When O on N's site next to a vacancy of N in BN in F-43m (in its lowest form at each charge) is calculated with r²SCAN (remark: the pair may not be bound; not checked against measurements), the ε(2+/0) − Ev is 2.49 eV, the ∂(ε(+2/0) − E_VBM)/∂P is -3 meV/GPa and the rate of change with pressure of EC − ET for the (+2/0) level is 6 meV/GPa.
We ran DD-RSH-CAM on Bi replacing Zr in HZO in P1̄ (atomically ordered alloy) (remark: spin-orbit coupling matters here, and is left out; this method missed its lab check) and found that its ε(+/-) − Ev is 2.70 eV and its Ec − ε(+/-) is 3.81 eV.
When Al on W's site in 2H-WS2 in P63/mmc is calculated with DD-RSH-CAM (remark: a lower state may be missing; this method missed its lab check), the acceptor ionization energy (0/-) is 0.35 eV, the Ec − ε(0/-) is 1.27 eV, the ε(-/2-) − Ev is 0.96 eV and the Ec − ε(-/2-) is 0.66 eV.
When an interstitial C atom in In₄AsP₃ in P4̄3m (atomically ordered alloy) is calculated with HSE06 (remark: a lower state may be missing; this method missed its lab check), the ε(+/0) − Ev is 0.54 eV and the donor ionization energy (+/0) is 0.60 eV.
We ran HSE06 on an interstitial Pt atom in cubic yttria in Ia3̄ (remark: a lower state may be missing; spin-orbit coupling matters here, and is left out; less sure for a partly filled d or f shell; a charge may not be stable; the host's gap may be too narrow; this method missed its lab check) and found that its ε(4+/3+) − Ev is 1.49 eV, its Ec − ε(4+/3+) is 4.16 eV, its ε(3+/2+) − Ev is 1.50 eV and its Ec − ε(3+/2+) is 4.16 eV.
When Na replacing Li in ferroelectric lithium niobate in R3c is calculated with G0W0 from r2SCAN + r2SCAN relaxation energies (remark: the carriers may be the host's own; a charge may not be stable; the host's gap is unsure; the carriers probably lie mostly on the host's atoms; not converged with the cell's size; not checked against measurements), the ε(4+/3+) − Ev is 1.16 eV.
We ran HISS on P replacing O in c-indium(III) oxide (net magnetization 1 μB (q = +4), 0 μB (q = +3)) (remark: it has rearranged away from the named sites; one charge is never the lowest (negative U); this method missed its lab check) and found that its ε(4+/3+) − Ev is 1.93 eV and its Ec − ε(4+/3+) is 1.62 eV.
We ran r²SCAN on interstitial C in diamond-cubic Ge in Fd-3m (in its lowest form at each charge) (remark: the spin is unsure) and found that its ε(+/0) − Ev is 0.13 eV, its ∂(ε(+1/0) − E_VBM)/∂P is -9 meV/GPa and its rate of change with pressure of EC − ET for the (+1/0) level is 55 meV/GPa.
When interstitial P in wurtzite BeO in P63mc is calculated with r2SCAN with HSE06 band edges (remark: a lower state may be missing; the guest may have taken a host atom's site; an unsure finite-size correction; the host's gap may be too narrow), the ε(3+/+) − Ev is 3.80 eV, the Ec − ε(3+/+) is 5.77 eV, the ε(-/3-) − Ev is 6.97 eV and the Ec − ε(-/3-) is 2.59 eV.
We ran HSE06 on a vacancy on the O sublattice in alpha-aluminum oxide (lowest-energy configuration for each charge state) (remark: not checked against measurements) and found that its ε(+/0) − Ev is 4.05 eV, its ∂(ε(+1/0) − E_VBM)/∂P is -12 meV/GPa and its rate of change with pressure of EC − ET for the (+1/0) level is 63 meV/GPa.
We ran HSE06 + a hydrogenic model with r2SCAN's band mass on an interstitial Li atom in romarchite (tin monoxide) (remark: an unsure finite-size correction; a lower state may be missing; this method missed its lab check) and found that its ε(+/0) − Ev is 0.33 eV and its donor ionization energy (+/0) is 0.01 eV.
We ran HSE06 on As replacing N in β-silicon nitride (3-coordinate N site, mean N–Si bond length 1.74 Å, spin-only moments 0 μB (charge -2) and 1 μB (charge -3)) (remark: it has rearranged away from the named sites; one charge is never the lowest (negative U)) and found that its ε(2-/3-) − Ev is 5.21 eV and its Ec − ε(2-/3-) is 0.56 eV.
We ran dielectric-dependent range-separated hybrid r2SCAN on free-standing ML MoSi₂N₄ with O incorporated on an interior N lattice site (remark: a shallow level, mostly set by the cell's size; depends on the cell's size; such values missed their lab check) and found that its ε(+/0) − Ev is 2.08 eV, its donor ionization energy (+/0) is 0.77 eV and its vacuum-referenced (+1/0) charge transition level is -3.94 eV.
We ran r2SCAN+rVV10+SOC on substitutional Mn–Se vacancy complex, with Mn at the Mo site, in freestanding monolayer 2H-MoSe₂ (remark: such values missed their lab check) and found that its ε(+/0) − Ev is 0.01 eV, its donor ionization energy (+/0) is 1.45 eV, its vacuum-referenced (+1/0) charge transition level is -5.47 eV, its acceptor ionization energy (0/-) is 1.01 eV, its Ec − ε(0/-) is 0.45 eV and its vacuum-referenced (0/-1) charge transition level is -4.47 eV.
When H replacing N in ScAl₇N₈ in Cm (ordered alloy, Wyckoff position 4b coordinated by 3 Al and 1 Sc atoms at 1.91 Å on average) is calculated with HSE06 (remark: the host's gap may be too narrow), the acceptor ionization energy (0/-) is 4.14 eV, the Ec − ε(0/-) is 1.24 eV, the ε(-/2-) − Ev is 4.77 eV and the Ec − ε(-/2-) is 0.61 eV.
We ran HSE06 on single H adatom on a freestanding 1T-SnSe₂ monolayer (remark: depends on the cell's size; such values missed their lab check) and found that its acceptor ionization energy (0/-) is 1.59 eV, its Ec − ε(0/-) is -0.07 eV and its vacuum-referenced (0/-1) charge transition level is -4.99 eV.
We ran HISS on Au on Si's site next to In on Si's site in diamond cubic Si in Fd-3m (net spin 2 μB at charge 0 and 1 μB at charge -1) (remark: the spin is unsure; this method missed its lab check) and found that its acceptor ionization energy (0/-) is 0.80 eV and its Ec − ε(0/-) is 0.62 eV.
We ran HSE06 on interstitial O in amorphous In-Ga-Zn-O with an In:Ga:Zn atomic ratio of 1:2:1 (site of a peroxide dumbbell at defect charge 0, one O lying 1.87 Å from Ga and 2.22 Å from Zn, its partner 1.96 Å from Zn and 2.15 Å from In) (remark: a learned potential made the glass; not checked against measurements, and a related check on crystals missed; one site in one model) and found that its ε(0/2-) − Ev is 1.79 eV.
We ran HSE06 on an interstitial H atom neighboring Zn replacing Al in aluminum nitride (lowest-energy configuration for each charge state) (remark: the pair may not be bound; not checked against measurements) and found that its ε(0/2-) − Ev is 4.06 eV, its ∂(ε(0/-2) − E_VBM)/∂P is 1 meV/GPa and its rate of change with pressure of EC − ET for the (0/-2) level is 43 meV/GPa.
We ran HSE06 + a hydrogenic model with r2SCAN's band mass on Ge replacing Zn in zinc oxide (remark: the host's gap may be too narrow) and found that its ε(2+/+) − Ev is 2.41 eV, its Ec − ε(2+/+) is 0.13 eV, its ε(+/0) − Ev is 2.51 eV and its donor ionization energy (+/0) is 0.03 eV.
When Co on Ga's site in ZnInGaO4 in R3m is calculated with HSE06 (remark: less sure for a partly filled d or f shell; the host's gap may be too narrow; this method missed its lab check), the ε(+/0) − Ev is 0.57 eV, the donor ionization energy (+/0) is 2.46 eV, the acceptor ionization energy (0/-) is 2.04 eV and the Ec − ε(0/-) is 1.00 eV.
We ran DD-r2SCAN on a vacancy of As in cubic BAs in F-43m (in its lowest form at each charge) (remark: the same atoms are lower as another defect; not checked against measurements) and found that its ε(+/0) − Ev is 0.69 eV, its ∂(ε(+1/0) − E_VBM)/∂P is -4 meV/GPa and its rate of change with pressure of EC − ET for the (+1/0) level is -3 meV/GPa.
We ran DD-RSH-CAM on interstitial F in 4H-SiC in P63mc (remark: a lower state may be missing; this method missed its lab check) and found that its ε(+/-) − Ev is 1.09 eV and its Ec − ε(+/-) is 2.25 eV.
We ran HSE06 on Sc replacing Ge in GeSi₃ in P4̄m2 (atomically ordered alloy) (remark: less sure for a partly filled d or f shell; a charge may not be stable; this method missed its lab check) and found that its ε(+/0) − Ev is 0.12 eV, its donor ionization energy (+/0) is 0.80 eV, its acceptor ionization energy (0/-) is 0.26 eV and its Ec − ε(0/-) is 0.67 eV.
When Sb replacing Cd in hawleyite (cadmium sulphide) is calculated with r2SCAN with HSE06 band edges (remark: a charge may not be stable; an unsure finite-size correction), the ε(3+/2+) − Ev is 0.19 eV and the Ec − ε(3+/2+) is 1.91 eV.
When In replacing Y in YAG (YAG) is calculated with DD-RSH-CAM (remark: a charge may not be stable; the host's gap may be too wide), the ε(+/0) − Ev is 1.76 eV and the donor ionization energy (+/0) is 6.33 eV.
We ran r²SCAN on F on C's site in C in Fd-3m (net spin 2 μB at charge -1 and 1 μB at charge -2) (remark: one charge would lose its carrier to a band; this method missed its lab check) and found that its ε(-/2-) − Ev is 4.57 eV and its Ec − ε(-/2-) is -0.21 eV.
When Y replacing Si in zinc blende SiGe in F4̄3m (alloy with ordered site occupancy, spin-only moment 0 μ_B at charge state +1, 1 μ_B at charge state 0) is calculated with DD-r2SCAN, the ε(+/0) − Ev is 0.11 eV and the donor ionization energy (+/0) is 0.98 eV.
We ran HSE06 on a vacancy on the Si sublattice in zirconium silicate in I4₁/amd (lowest-energy configuration for each charge state) (remark: a doubtful state; not checked against measurements) and found that its ε(-/4-) − Ev is 2.97 eV, its ∂(ε(-1/-4) − E_VBM)/∂P is 22 meV/GPa and its rate of change with pressure of EC − ET for the (-1/-4) level is 6 meV/GPa.
We ran HSE06 on La replacing Hf in monoclinic hafnia in P2₁/c (net magnetization 3 μB (q = +2), 2 μB (q = +1)) (remark: the same atoms are lower as another defect; the host itself traps this carrier about as well) and found that its ε(2+/+) − Ev is 0.23 eV and its Ec − ε(2+/+) is 5.49 eV.
We ran DD-r2SCAN on an interstitial F atom neighboring an interstitial F atom in gallium nitride (lowest-energy configuration for each charge state) (remark: not checked against measurements) and found that its ε(-/2-) − Ev is 2.44 eV, its ∂(ε(-1/-2) − E_VBM)/∂P is 8 meV/GPa and its rate of change with pressure of EC − ET for the (-1/-2) level is 30 meV/GPa.
We ran HSE06 on free-standing 2H-MoS₂ monolayer with Sn at the S site (remark: such values missed their lab check) and found that its acceptor ionization energy (0/-) is 1.62 eV, its Ec − ε(0/-) is 0.60 eV, its vacuum-referenced (0/-1) charge transition level is -4.76 eV, its ε(-/2-) − Ev is 2.55 eV, its Ec − ε(-/2-) is -0.32 eV and its vacuum-referenced (-1/-2) charge transition level is -3.83 eV.